gaseous Si(SiH3)F2, name: difluoro(silyl)silicon by G0W0@ωB97X-D3(BJ)//ωB97X-D3(BJ) (remark: not checked against measurements) -> binding energy of occupied level 7 counted down from the HOMO, degenerate levels counted once 15.9 eV, binding energy of occupied level 8 counted down from the HOMO, degenerate levels counted once 16.5 eV, binding energy of occupied level 9 counted down from the HOMO, degenerate levels counted once 16.7 eV, binding energy of occupied level 10 counted down from the HOMO, degenerate levels counted once 17.5 eV, binding energy of occupied level 11 counted down from the HOMO, degenerate levels counted once 18.6 eV, binding energy of occupied level 12 counted down from the HOMO, degenerate levels counted once 19.4 eV
amorphous Ga-Zn-O with Ga:Zn = 2:1, Ga atom (bonded to 4 O; 3.93 Å from the defect) at an O vacancy with one H 4.1 Å away (charge -1; as H on metal; the missing O was bonded to 2 Ga and 1 Zn; the metals nearest to the vacant site are Zn at 1.3 Å, Ga at 1.4 Å, Ga at 2.5 Å, Ga at 3.3 Å and Ga at 3.7 Å) by DFT-r2SCAN (remark: such values missed their lab check; a learned potential made the glass; metals trap two of the electrons; includes a lasting rearrangement of the glass) -> ⁷¹Ga quadrupolar coupling constant C_Q -10.6 MHz, quadrupolar asymmetry 0.45
Y-V co-doped m-HfO$_{2}$ (P21/c), 3.12 cat% Y and 3.12 cat% V, cell and ions relaxed to zero stress, single Hf$_{30}$YVO$_{64}$ SQS cell by r²SCAN+rVV10 -> mass density ρ 9.882 g/cm^3, ω$_{eff}$ of the polar phonons 330 cm^-1
sapphire (Al$_{2}$O$_{3}$), defect pair of a missing aluminum atom and a substitutional nitrogen impurity at the oxygen site, defect charge -1, C1 point symmetry by DFT-r2SCAN -> N–O bond length at the defect 1.444 Å, net μ$_{spin}$ 1 Bohr magnetons
β-Si$_{3}$N$_{4}$(0001) functionalized with 6.0 NH$_{2}$ and 6.0 NH per square nanometer, reaction Ta-N-H* + BCl3 → Ta-N-BCl2* + HCl (next cycle's ligand exchange; following N-H* + TaCl5 → N-TaCl4* + HCl and then N-TaCl4* + NH3 → N-TaCl3(NH2)* + HCl and then N-TaCl3(NH2)* + NH3 → N-TaCl2(NH2)2* + HCl and then N-TaCl2(NH2)2* + NH3 → N-TaCl(NH2)3* + HCl and then N-TaCl(NH2)3* + NH3 → N-Ta(NH2)4* + HCl; the grafted Ta is bonded to one NH of the surface), simulation box cross-sectional area: 1.50 nm2 by r²SCAN+rVV10 -> newly formed B–N bond distance in the final state 1.37 Å
cubic Y$_{2}$O$_{3}$ [Ia-3], defect pair of a missing oxygen atom and a substitutional zirconium impurity at the yttrium site, charge +1, on the Y site with 6 O at 2.25 to 2.33 Å, atom: Y with 5 O at 2.23 to 2.29 Å, 2.3 Å from the defect by r²SCAN ΔSCF (remark: such values missed their lab check, which had only other elements) -> Y 3d core-level shift relative to the same site in the perfect crystal 0.03 eV, ΔE$_{B}$(Y 3d) relative to the perfect-crystal Y site average 0.11 eV, initial-state contribution to the Y 3d core-level shift relative to the same site in the perfect crystal 0.37 eV, core-hole screening component of the yttrium 3d XPS chemical shift vs. the same crystallographic site in the defect-free crystal -0.34 eV
HfZrO4 [Pc], C on O's site next to La on Hf's site, an ordered alloy, in its lowest form at each charge by DFT-HSE06 (remark: the pair may not be bound; its two charges lie on unlike sites or axes; not checked against measurements) -> (−3/−1) level relative to the valence band maximum 3.76 eV, pressure coefficient of ε(-1/-3) − E$_{V}$ 24 meV/GPa, shift per unit pressure of the (-1/-3) trap depth measured from the conduction band edge, E$_{C}$ − E$_{T}$ -14 meV/GPa
amorphous In-Ga-O with In:Ga = 3:1, O atom (of a hydroxyl; neighbours Ga at 1.91 Å (which has 4 O), In at 2.23 Å (6 O); H at 0.995 Å; 1.0 Å from the defect) at interstitial H (charge -1; as a hydroxyl; nearest metals Ga at 2.3 Å, In at 2.7 Å, In at 2.8 Å, In at 2.9 Å and In at 3.1 Å) by LAK on r²SCAN geometries (remark: such values missed their lab check; a learned potential made the glass; metals trap two of the electrons, and in HSE06 such forms are almost never as stable as charge +1; includes a lasting rearrangement of the glass; the sign means little, as η is near 1) -> ¹⁷O quadrupolar coupling constant C_Q -3.56 MHz, quadrupolar asymmetry 0.83